{"compound": "ordered CuTe₀.₅S₁.₅", "space_group": "Cm, #8", "method": "r²SCAN+rVV10", "density [g/cm³]": 5.01, "energy above competing phases [meV/atom]": 53, "cohesive energy [eV/atom]": 3.48}
{"compound": "ordered CrBr₀.₅Cl₂.₅", "space_group": "Cm, #8", "method": "r²SCAN+rVV10", "remark": "the magnetic order is undecided", "largest atomic moment [μB]": 2.71, "magnetisation [T]": 0.38, "lead of parallel spins over the best other order [meV per magnetic atom]": 0.0}
{"compound": "LiPbBr₃", "space_group": "Cmcm, #63", "method": "r2SCAN", "energy of formation [eV/atom]": -1.3}
{"compound": "ScNiGe2", "space_group": "Cmcm", "method": "r2SCAN", "net moment [μB/atom]": 0.0}
{"compound": "LiCuMnS₂", "space_group": "Fdd2, #43", "method": "a study of an altermagnet's splitting in HSE06 (with r²SCAN's k-mesh correction)", "remark": "from a coarse k-mesh", "mean altermagnetic splitting in HSE06 [eV]": 0.079}
{"compound": "ZrCuIn", "space_group": "F4̄3m, #216", "method": "PBE", "energy of formation [eV/atom]": -0.2}
{"compound": "ordered Cs₀.₇₅Na₀.₂₅Pb", "space_group": "Pmmn, #59", "method": "r2SCAN", "calculated band gap [eV]": 0.6}
{"compound": "PdCl2", "space_group": "C2/m", "method": "HSE06+D3", "calculated least direct gap [eV]": 2.80, "density [g/cm³]": 4.30, "energy above competing phases [meV/atom]": 20, "experiment": "PdCl2 (rhombic, Pnnm): density = 4 g/cm³"}
{"compound": "Li₂NbVO₄", "space_group": "P6₃/mmc, #194", "method": "r2SCAN", "remark": "the magnetic order is undecided", "largest atomic moment [μB]": 1.41, "magnetisation [T]": 0.00}
{"compound": "LiRh2O4", "space_group": "Fd-3m", "method": "r2SCAN", "volume [Å³/atom]": 11}
{"compound": "LiVN₂", "space_group": "R3̄m, #166", "method": "r2SCAN", "net moment [μB/atom]": 0.0}
{"compound": "TlHg₃O₂F₃", "space_group": "R3̄m, #166", "method": "HSE06", "calculated least direct gap [eV]": 3.05}
{"compound": "RuBeSi", "space_group": "Fdd2", "method": "PBE", "energy of formation [eV/atom]": -0.6}
{"compound": "HoNiBi", "space_group": "F-43m", "method": "PBE", "remark": "4f moments left out", "net moment [μB/atom]": 0.0}
{"compound": "Ni₁₀O₁₁", "space_group": "C2/m, #12", "method": "r²SCAN+U", "net moment [μB/atom]": 0.0}
{"compound": "LiMg₂Ge", "space_group": "Fm3̄m, #225", "method": "r2SCAN", "density [g/cm³]": 2.86, "energy above competing phases [meV/atom]": 196, "cohesive energy [eV/atom]": 2.35, "states at Fermi level [per eV per atom]": 0.49}
{"compound": "rubidium tetraselenotungstate (Rb₂WSe₄)", "space_group": "Pnma, #62", "system": "compare: mixture", "method": "RPBE", "volume in RPBE [Å³ per atom]": 41.46, "formation energy in RPBE [eV per atom]": -0.850}
{"compound": "alpha-sodium metaaluminate", "method": "r²SCAN+rVV10", "energy of formation [eV/atom]": -2.8, "experiment": "NaAlO2 (Pna21): formation enthalpy = -1137.3 kJ/mol (298 K)"}
{"compound": "Ba2CuWO6", "space_group": "I4/mmm", "method": "r²SCAN+rVV10", "energy of formation [eV/atom]": -2.6}
{"compound": "SrZnSi", "space_group": "P6₃/mmc, #194", "method": "r2SCAN", "density [g/cm³]": 4.21, "energy above competing phases [meV/atom]": -78, "cohesive energy [eV/atom]": 3.16, "states at Fermi level [per eV per atom]": 0.17, "experiment": "density = 4.13 g/cm³ (Ni2In type, direct density measurement)"}
{"compound": "CoMnFe₄O₈", "space_group": "F4̄3m, #216", "method": "r²SCAN+U", "density [g/cm³]": 5.05, "energy above competing phases [meV/atom]": 6, "experiment": "Mn0.5Co0.5Fe2O4 (alloy, spinel, Fd-3m): density = 5.18 g/cm³ (powder, X-ray density, ball milled from metal oxides, minor impurity phase, X-ray diffraction)"}
{"compound": "Rb3I2", "space_group": "I4/m", "method": "r²SCAN+rVV10", "net moment [μB/atom]": 0.0}
{"compound": "NaLi3N4", "space_group": "Pm", "method": "r2SCAN", "volume [Å³/atom]": 10}
{"compound": "Ba2NiNbO6", "space_group": "R-3m", "method": "r2SCAN", "volume [Å³/atom]": 14}
{"compound": "LiCoF4", "space_group": "P21/c", "method": "r2SCAN", "energy of formation [eV/atom]": -2.5}
{"compound": "Ti₈Co₁₆Ga₇C₂", "space_group": "I4/mmm, #139", "method": "r2SCAN", "volume [Å³/atom]": 12}
{"compound": "LiMg2Si", "space_group": "Cmcm", "method": "PBE", "energy of formation [eV/atom]": -0.1}
{"compound": "MnRuO₄", "space_group": "P2₁/c, #14", "method": "PBE, unrelaxed", "mean altermagnetic splitting in PBE [eV]": 0.070, "largest altermagnetic splitting in PBE [eV]": 0.59, "spin polarisation of a current along its best direction in PBE [%]": 34, "largest site moment in PBE [μB]": 2.23}
{"compound": "RaLuCuSe₃", "space_group": "P2₁/m, #11", "method": "r2SCAN", "density [g/cm³]": 7.10, "energy above competing phases [meV/atom]": 31, "cohesive energy [eV/atom]": 4.61}
{"compound": "BeSiP₂", "space_group": "I4̄2d, #122", "method": "r²SCAN+rVV10", "density [g/cm³]": 2.48, "energy above competing phases [meV/atom]": -153, "cohesive energy [eV/atom]": 4.40}
{"compound": "Cs₂Ni₃S₄", "space_group": "P6₃/mmc, #194", "method": "r²SCAN+rVV10", "density [g/cm³]": 4.33, "cohesive energy [eV/atom]": 4.08}
{"compound": "Ag₃Co₂F₇", "space_group": "P1̄, #2", "method": "r²SCAN+U", "energy of formation [eV/atom]": -1.7}